HfO₂ (space group Pca2₁), N-vacancy pair (N(O)–V(O)), charge +3, at a 3-fold site of O, C1 symmetry, atom: the defect's N, with 1 O and 3 Hf as neighbours; r²SCAN; on-site force constant along the stiffest axis (all other atoms fixed): 26.0 eV/Å²; on-site IFC (intermediate axis, other atoms fixed): 13.3 eV/Å²; on-site IFC (softest axis, other atoms fixed): 6.61 eV/Å²
zinc blende ZnS (space group F4̄3m), S-on-Zn antisite (S(Zn)), charge +2, Cs symmetry, atom: the defect's S, with 2 S as neighbours; r²SCAN (remark: the structure may be metastable in r2SCAN; the ground state's spin is unsure; the defect has a further local mode, which wasn't calculated); on-site force constant along the stiffest axis (all other atoms fixed): 18.0 eV/Å²; on-site IFC (intermediate axis, other atoms fixed): 11.3 eV/Å²; on-site IFC (softest axis, other atoms fixed): 3.02 eV/Å²
GaAs, S-vacancy pair (S(As)–V(Ga)), charge 0, C3v symmetry, atom: the defect's S, with 3 Ga as neighbours; r²SCAN (remark: the ground state's spin is unsure; a nearby empty level may soften the modes too much; another spin is lower in r2SCAN); on-site force constant along the stiffest axis (all other atoms fixed): 8.73 eV/Å²; on-site IFC (intermediate axis, other atoms fixed): 8.72 eV/Å²; on-site IFC (softest axis, other atoms fixed): 4.11 eV/Å²
cubic diamond (C), O-Sn pair (O(C)–Sn(C)), charge -2, C1 but nearly Cs symmetry, atom: the defect's O, with 1 C and 1 Sn as neighbours; r²SCAN; on-site force constant along the stiffest axis (all other atoms fixed): 102.5 eV/Å²; on-site IFC (intermediate axis, other atoms fixed): 34.3 eV/Å²; on-site IFC (softest axis, other atoms fixed): 5.92 eV/Å²